First-principles data

We ran LAK on a Mg$_{In}$ center in InF$_{3}$ in R$\bar{3}$c, #167 (-1.5% (0001) epitaxial strain, dopant fraction 1/8) and found that its net spin moment of the cell is 1 μB and its largest spin moment on one atom is 0.142 μB.
We ran HSE06 hybrid DFT on an I$_{Se}$ center (site 2 of 2) in Pb$_{6}$SSe$_{2}$Te$_{3}$ in P3m1, #156 (1 out of 8) and found that its calculated widest gap near the Fermi level is 0.835 eV and its calculated gap between filled and empty levels is 0.000 eV.
When CrFeCo$_{4}$ in P$\bar{1}$, #2 is calculated with PBEsol+DMFT, the calculated band gap is 0.00 eV.
We ran r2SCAN meta-GGA on a neutral V$_{Al}$ center (site 4 of 7) in Ti$_{4}$NbAl$_{11}$ in P4mm, #99 (64-atom simulation cell) and found that its mean outward shift of the defect site's first shell of neighbours is -0.029 Å and its largest shift of a host atom is 0.090 Å.
When the (110) surface of AgBi2F8 in C2/m (10.5 Å film) is calculated with DFT-LDA, the density of states within about 0.2 eV of the Fermi level is 0.279 states/eV per atom.
When a slab cut parallel to the (100) plane of KMnF$_{3}$ (slab thickness of about 9 Å) is calculated with GGA-PBEsol (remark: not the ground state), the electron affinity is 2.44 eV.
When a Cd$_{Ga}$ center in ordered CuIn$_{0.5}$Ga$_{0.5}$Se$_{2}$ in I$\bar{4}$2m, #121 (1 out of 4) is calculated with rSCAN (remark: doubtful: it includes the strain energy of another functional's geometry), the substitution energy is 0.50 eV.
We ran MACE-MPA-0 (machine-learned potential) on BiSO in I4/mmm, #139 and found that its volume is 19.0 Å³/atom.
We ran HSE12 on a neutral Al$_{Sb}$ center (site 5 of 7) in In$_{2}$Ga$_{3}$Al$_{2}$Sb$_{7}$ in Imm2, #44 (28-atom simulation cell) (remark: doubtful: the moment doesn't fit the electron count, so bands are partly filled on this k-mesh) and found that its calculated widest gap near the Fermi level is 0.470 eV, its calculated gap between filled and empty levels is 0.000 eV, its net spin moment of the cell is 0.750 μB and its largest spin moment on one atom is 0.142 μB.
When the (110) facet of Y$_{2}$CuGa in P4/mmm, #123 (4.9 Å thick film) is calculated with r2SCAN meta-GGA, the calculated band gap is 0.00 eV.
We ran HSEsol on a sheet of InSbSSe2 in P3m1 (2 layers) (remark: doubtful) and found that its electron affinity is 4.38 eV.
We ran r2SCAN meta-GGA on BaAg$_{2}$Bi$_{2}$ in Cmme, #67 and found that its density of states within about 0.4 eV of the Fermi level is 0.301 states/eV per atom.
When CaVO$_{2}$ in C2/m, #12 is calculated with HISS, the calculated widest gap near the Fermi level is 4.030 eV, the calculated gap between filled and empty levels is 4.030 eV and the largest spin moment on one atom is 2.435 μB.
When Re2Al in I4/mmm is calculated with HSE06 hybrid DFT, the density of states within about 0.4 eV of the Fermi level is 0.365 states/eV per atom.
We ran r²SCAN+rVV10 on an Al$_{Ni}$ center in Hf$_{4}$NiSi in P4/mcc, #124 (1 out of 4) and found that its density of states within about 0.4 eV of the Fermi level is 0.878 states/eV per atom.
When Zr$_{4}$PtIn$_{2}$Ga in I4/mmm, #139 is calculated with r2SCAN meta-GGA, the density of states within about 0.4 eV of the Fermi level is 0.658 states/eV per atom and the energy of mixing from Zr4PtIn3 and Zr4PtGa3 in the P4/mmm structure is 16.58 meV/atom.
We ran WC on the (100) facet of CdHg$_{2}$S$_{3}$ in Imm2, #44 (6.2 Å thick film) (remark: doubtful: it includes the strain energy of another functional's geometry) and found that its surface energy is 0.40 J/m2.
When a neutral V$_{Co}$ center in CoAl$_{5}$ in I4/mcm, #140 (24-atom simulation cell) is calculated with r²SCAN+rVV10, the density of states within about 0.4 eV of the Fermi level is 0.314 states/eV per atom.
When a Nb$_{Ta}$ center in AlB2-type TaB$_{2}$ (1 out of 8) is calculated with TPSS, the density of states within about 0.4 eV of the Fermi level is 0.316 states/eV per atom.
When Cu$_{2}$ZnSiO$_{4}$ in C2/m, #12 is calculated with HSE06 hybrid DFT, the volume is 10.4 Å³/atom.
When an In$_{Nb}$ center (site 1 of 2) in NbRh in Pmma, #51 (1 out of 12) is calculated with r2SCAN meta-GGA, the lattice constant a is 13.70 Å, the lattice constant b is 2.867 Å, the lattice constant c is 4.813 Å, the mean distance from the doped site to its 12 nearest neighbours is 2.831 Å and the change in volume per atom is 0.687 %.
We ran r2SCAN meta-GGA on the (111) facet of Mg$_{6}$In$_{2}$N in Fm$\bar{3}$m, #225 (5.1 Å thick film) and found that its surface energy is 0.62 J/m2.
When a neutral V$_{Sn}$ center (site 2 of 2) in Pt$_{12}$GaSn$_{3}$ in P4/mmm, #123 (32-atom simulation cell) is calculated with r2SCAN meta-GGA, the mean outward shift of the defect site's first shell of neighbours is -0.051 Å and the largest shift of a host atom is 0.123 Å.
When a neutral V$_{Cu}$ center in Heusler HfCu$_{2}$Al in Fm$\bar{3}$m, #225 (32-atom simulation cell) is calculated with HSE12s, the density of states within about 0.4 eV of the Fermi level is 0.243 states/eV per atom.
We ran r2SCAN meta-GGA on a Zr$_{Ta}$ center in Ta$_{2}$Au in Fmmm, #69 (Zr doping level: 5.56%) and found that its lattice constant a is 3.697 Å, its lattice constant b is 4.292 Å, its lattice constant c is 13.39 Å, its mean distance from the doped site to its 12 nearest neighbours is 2.967 Å and its change in volume per atom is 0.825 %.
We ran r2SCAN meta-GGA on Cu$_{2}$SnTe$_{3}$ in Imm2, #44 and found that its density of states within about 0.2 eV of the Fermi level is 0.092 states/eV per atom.
We ran HSE06 hybrid DFT on Sc$_{5}$SbTe$_{4}$ in I4/m, #87 and found that its calculated band gap is 0.00 eV.
When a 2D sheet of ordered In$_{0.25}$Ga$_{0.75}$Te$_{0.25}$Se$_{0.75}$ in Cm, #8 (2-layer stack) is calculated with HSE06+D3, the cleavage energy is 0.18 J/m2.
When an O$_{N}$ center (site 2 of 2) in MgCN$_{2}$ in Pnma, #62 (1 out of 16) is calculated with r2SCAN meta-GGA, the substitution energy is -0.34 eV.
When Sn substituting for Mg in BaMg2Ag4 in I4/mmm (1 in 8) is calculated with r²SCAN+SOC, the density of states within about 0.4 eV of the Fermi level is 0.366 states/eV per atom.
We ran GGA-PBEsol on Sn$_{2}$AsTe in P$\bar{3}$m1, #164 and found that its density of states within about 0.4 eV of the Fermi level is 0.461 states/eV per atom.
We ran r2SCAN meta-GGA on a Co$_{Al}$ center (4-fold site) in ordered MgIn$_{0.5}$Al$_{1.5}$O$_{4}$ in C2/m, #12 (1 out of 6) and found that its substitution energy is 5.63 eV.